Computed values

At the r2SCAN+rVV10 level, the band of the bend of GeH bonded to Ge and two Si (2 modes per cell) at the reacting site after the step SiH2Cl2(g) → SiHCl2* + H* (at two bonded surface atoms (bare Ge and bare Ge)) on otherwise hydrogen-terminated Si(110) surface (cell area 1.3 nm²) (remark: not checked against measurements; the product may have lower forms) shows an infrared intensity (per cell, field normal to the surface) of 0.8 km/mol. At the DFT (PBEsol) level, orthorhombic Rh2 Si1 (Pnma, #62) (Co2Si prototype, b < a < c setting, [001] tensile loading, other stresses relaxed to zero) shows a true tensile stress (at 15% tensile strain) of 12.8 GPa, a true tensile stress (at 17.5% tensile strain) of 13.2 GPa, a true tensile stress (at 20% tensile strain) of 13.4 GPa, a true tensile stress (at 22.5% tensile strain) of 13.2 GPa and a true tensile stress (at 25% tensile strain) of 12.7 GPa. At the DFT (PBEsol) level, adsorbed atomic H on the (111) surface of Ir (Fm-3m) (unreconstructed, with the B step (close-packed, with a triangular microfacet), on the vicinal (332) surface with terraces 12.5 Å wide, one H per 8.1 Å of step, with H in the terrace's middle, bonded to 1 Ir of the terrace) shows a height above the unrelaxed terrace of 1.60 Å and a shortest H-Ir distance of 1.60 Å. According to transition-state theory with Eckart tunneling on ωB97M-V//ωB97X-D3(BJ), the gas-phase silylation SiH3N(CH3)2 + Si2Cl6 → CH3N(CH3)SiH2SiCl3 + SiHCl3 (remark: not checked against measurements) has a log10 of the rate constant in cm³ molecule⁻¹ s⁻¹ (100 °C, high-pressure limit) of -44.3, a log10 of the rate constant in cm³ molecule⁻¹ s⁻¹ (200 °C, high-pressure limit) of -38.3, a log10 of the rate constant in cm³ molecule⁻¹ s⁻¹ (300 °C, high-pressure limit) of -34.3 and a log10 of the rate constant in cm³ molecule⁻¹ s⁻¹ (400 °C, high-pressure limit) of -31.5.